Simulation summary

Calculations on the 99Ru Mössbauer spectrum of Ru2ZrIn [Fm-3m, cubic] with r2SCAN yield a Ru IS vs. Ru metal of -0.47 mm/s and a Ru quadrupole coupling constant of 0.00 mm/s.
Calculations on the 99Ru Mössbauer spectrum of PrRu2Ge2 [I4/mmm, tetragonal] with r2SCAN yield a Ru IS vs. Ru metal of -0.47 mm/s, a Ru quadrupole coupling constant of 0.32 mm/s, a principal EFG component Vzz at the Ru site of 4.18 ×10²¹ V/m² and a quadrupole asymmetry parameter for ruthenium of 0.00.
With r2SCAN, we obtain for the 99Ru Mössbauer spectrum of NbNi4Ru [F-43m, cubic] a Ru IS vs. Ru metal of -0.16 mm/s and a Ru quadrupole coupling constant of 0.00 mm/s.
With r2SCAN, we obtain for the 99Ru Mössbauer spectrum of Hf2RuIr [Cmcm] a Ru IS vs. Ru metal of -0.14 mm/s, a Ru quadrupole coupling constant of 0.32 mm/s, a principal EFG component Vzz at the Ru site of 4.15 ×10²¹ V/m² and a quadrupole asymmetry parameter for ruthenium of 0.48.
Calculations on the 99Ru Mössbauer spectrum of WMoNiRu [Pmmm, orthorhombic] with r2SCAN yield a Ru IS vs. Ru metal of 0.08 mm/s, a Ru quadrupole coupling constant of -0.22 mm/s, a principal EFG component Vzz at the Ru site of -2.84 ×10²¹ V/m² and a quadrupole asymmetry parameter for ruthenium of 0.01.
Calculations on the 99Ru Mössbauer spectrum of Y2RuSn2 [C2/m, monoclinic] with r2SCAN yield a Ru IS vs. Ru metal of -0.35 mm/s, a Ru quadrupole coupling constant of 0.46 mm/s, a principal EFG component Vzz at the Ru site of 5.94 ×10²¹ V/m² and a quadrupole asymmetry parameter for ruthenium of 0.04.
Calculations on the 99Ru Mössbauer spectrum of CrRu [Cmmm, orthorhombic] with r2SCAN yield a Ru IS vs. Ru metal of 0.06 mm/s.
Calculations on the 99Ru Mössbauer spectrum of La2RuPd3As4 [P-4m2, tetragonal] with r2SCAN yield a Ru IS vs. Ru metal of -0.64 mm/s, a Ru quadrupole coupling constant of -0.51 mm/s, a principal EFG component Vzz at the Ru site of -6.52 ×10²¹ V/m² and a quadrupole asymmetry parameter for ruthenium of 0.00.
Calculations on the 99Ru Mössbauer spectrum of Sr3Ru4O12 [I4/mmm, tetragonal] with r2SCAN yield a Ru IS vs. Ru metal of -0.19 mm/s and a Ru quadrupole coupling constant of 0.08 mm/s.
With r2SCAN, we obtain for the 99Ru Mössbauer spectrum of YRuAl [Pbcm, orthorhombic] a Ru IS vs. Ru metal of -0.09 mm/s, a Ru quadrupole coupling constant of 0.71 mm/s, a principal EFG component Vzz at the Ru site of 9.12 ×10²¹ V/m² and a quadrupole asymmetry parameter for ruthenium of 0.72.
Calculations on the 99Ru Mössbauer spectrum of TaRuRhIn [F-43m, cubic] with r2SCAN yield a Ru IS vs. Ru metal of -0.36 mm/s and a Ru quadrupole coupling constant of 0.00 mm/s.
Calculations on the 99Ru Mössbauer spectrum of hexagonal perovskite Ba3MgRu2O9 with r2SCAN yield a Ru IS vs. Ru metal of 0.04 mm/s, a Ru quadrupole coupling constant of -0.06 mm/s, a principal EFG component Vzz at the Ru site of -0.76 ×10²¹ V/m² and a quadrupole asymmetry parameter for ruthenium of 0.00.
Calculations on the 99Ru Mössbauer spectrum of ScMgZrRu [P4mm] with r2SCAN yield a Ru IS vs. Ru metal of -0.01 mm/s, a Ru quadrupole coupling constant of 0.07 mm/s, a principal EFG component Vzz at the Ru site of 0.88 ×10²¹ V/m² and a quadrupole asymmetry parameter for ruthenium of 0.00.
With r2SCAN, we obtain for the 99Ru Mössbauer spectrum of NiRuZnSn [F-43m, cubic] a Ru IS vs. Ru metal of -0.64 mm/s and a Ru quadrupole coupling constant of 0.00 mm/s.
With r2SCAN, we obtain for the 99Ru Mössbauer spectrum of La2Ru3Ge [R-3m, rhombohedral] a Ru IS vs. Ru metal of -0.25 mm/s, a Ru quadrupole coupling constant of -0.63 mm/s, a principal EFG component Vzz at the Ru site of -8.13 ×10²¹ V/m² and a quadrupole asymmetry parameter for ruthenium of 0.76.
Calculations on the 99Ru Mössbauer spectrum of Sr2ErRuO6 [P21/c] with r2SCAN yield a Ru IS vs. Ru metal of 0.08 mm/s, a Ru quadrupole coupling constant of 0.03 mm/s, a principal EFG component Vzz at the Ru site of 0.44 ×10²¹ V/m² and a quadrupole asymmetry parameter for ruthenium of 0.97.
With r2SCAN, we obtain for the 99Ru Mössbauer spectrum of Ru2AgZn9 [P4/mmm, tetragonal] a Ru IS vs. Ru metal of -0.69 mm/s, a Ru quadrupole coupling constant of -0.02 mm/s, a principal EFG component Vzz at the Ru site of -0.29 ×10²¹ V/m² and a quadrupole asymmetry parameter for ruthenium of 0.00.
With r2SCAN, we obtain for the 99Ru Mössbauer spectrum of TaRuRhPd [Pmmm, orthorhombic] a Ru IS vs. Ru metal of -0.12 mm/s, a Ru quadrupole coupling constant of -0.31 mm/s, a principal EFG component Vzz at the Ru site of -3.98 ×10²¹ V/m² and a quadrupole asymmetry parameter for ruthenium of 0.50.
With r2SCAN, we obtain for the 99Ru Mössbauer spectrum of Sr10InRu4O20 [I4/m, tetragonal] a Ru IS vs. Ru metal of -0.19 mm/s, a Ru quadrupole coupling constant of 0.27 mm/s, a principal EFG component Vzz at the Ru site of 3.48 ×10²¹ V/m² and a quadrupole asymmetry parameter for ruthenium of 0.40.
With r2SCAN, we obtain for the 99Ru Mössbauer spectrum of Na4In3RuO8 [R-3m, rhombohedral] a Ru IS vs. Ru metal of -0.64 mm/s, a Ru quadrupole coupling constant of 1.37 mm/s, a principal EFG component Vzz at the Ru site of 17.7 ×10²¹ V/m² and a quadrupole asymmetry parameter for ruthenium of 0.00.
Calculations on the 99Ru Mössbauer spectrum of CaRuN3 [P2/m, monoclinic] with r2SCAN yield a Ru IS vs. Ru metal of -0.15 mm/s, a Ru quadrupole coupling constant of -0.74 mm/s, a principal EFG component Vzz at the Ru site of -9.57 ×10²¹ V/m² and a quadrupole asymmetry parameter for ruthenium of 0.32.
Calculations on the 99Ru Mössbauer spectrum of MgRu2B2 [P4/mbm] with r2SCAN yield a Ru IS vs. Ru metal of -0.44 mm/s, a Ru quadrupole coupling constant of 0.31 mm/s, a principal EFG component Vzz at the Ru site of 3.96 ×10²¹ V/m² and a quadrupole asymmetry parameter for ruthenium of 0.09.
With r2SCAN, we obtain for the 99Ru Mössbauer spectrum of La2Ru2Zn15 [R-3m] a Ru IS vs. Ru metal of -0.51 mm/s, a Ru quadrupole coupling constant of 0.34 mm/s, a principal EFG component Vzz at the Ru site of 4.38 ×10²¹ V/m² and a quadrupole asymmetry parameter for ruthenium of 0.00.
Calculations on the 99Ru Mössbauer spectrum of RuInSn [P4/nmm] with r2SCAN yield a Ru IS vs. Ru metal of -0.69 mm/s, a Ru quadrupole coupling constant of -0.02 mm/s, a principal EFG component Vzz at the Ru site of -0.27 ×10²¹ V/m² and a quadrupole asymmetry parameter for ruthenium of 0.00.
With r2SCAN, we obtain for the 99Ru Mössbauer spectrum of Sc4NiRu [P4/mmm, tetragonal] a Ru IS vs. Ru metal of 0.06 mm/s, a Ru quadrupole coupling constant of 0.67 mm/s, a principal EFG component Vzz at the Ru site of 8.71 ×10²¹ V/m² and a quadrupole asymmetry parameter for ruthenium of 0.00.
With r²SCAN+rVV10, we obtain for the 99Ru Mössbauer spectrum of Ba2RuIrSi2 [P-4m2, tetragonal] a Ru IS vs. Ru metal of -0.35 mm/s, a Ru quadrupole coupling constant of 0.42 mm/s, a principal EFG component Vzz at the Ru site of 5.36 ×10²¹ V/m² and a quadrupole asymmetry parameter for ruthenium of 0.00.
With r2SCAN, we obtain for the 99Ru Mössbauer spectrum of La4Ru2Zn [R-3m, rhombohedral] a Ru IS vs. Ru metal of 0.26 mm/s, a Ru quadrupole coupling constant of -0.94 mm/s, a principal EFG component Vzz at the Ru site of -12.2 ×10²¹ V/m² and a quadrupole asymmetry parameter for ruthenium of 0.00.
Calculations on the 99Ru Mössbauer spectrum of VRuBi [P4/nmm, tetragonal] with r²SCAN+rVV10 yield a Ru IS vs. Ru metal of -0.24 mm/s, a Ru quadrupole coupling constant of -0.45 mm/s, a principal EFG component Vzz at the Ru site of -5.80 ×10²¹ V/m² and a quadrupole asymmetry parameter for ruthenium of 0.00.
Calculations on the 99Ru Mössbauer spectrum of La2Ru2Zn [C2/c, monoclinic] with r2SCAN yield a Ru IS vs. Ru metal of -0.15 mm/s, a Ru quadrupole coupling constant of -1.00 mm/s, a principal EFG component Vzz at the Ru site of -12.9 ×10²¹ V/m² and a quadrupole asymmetry parameter for ruthenium of 0.87.
With r2SCAN, we obtain for the 99Ru Mössbauer spectrum of LaRuGa4 [Pmma] a Ru IS vs. Ru metal of -0.36 mm/s, a Ru quadrupole coupling constant of 0.07 mm/s, a principal EFG component Vzz at the Ru site of 0.92 ×10²¹ V/m² and a quadrupole asymmetry parameter for ruthenium of 0.86.
Calculations on the 99Ru Mössbauer spectrum of ZrRuPt2 [P4/mmm, tetragonal] with r2SCAN yield a Ru IS vs. Ru metal of -0.31 mm/s, a Ru quadrupole coupling constant of -0.24 mm/s, a principal EFG component Vzz at the Ru site of -3.16 ×10²¹ V/m² and a quadrupole asymmetry parameter for ruthenium of 0.00.
Calculations on the 99Ru Mössbauer spectrum of VRuGe [P-3m1, trigonal] with r2SCAN yield a Ru IS vs. Ru metal of -0.40 mm/s, a Ru quadrupole coupling constant of 0.16 mm/s, a principal EFG component Vzz at the Ru site of 2.02 ×10²¹ V/m² and a quadrupole asymmetry parameter for ruthenium of 0.00.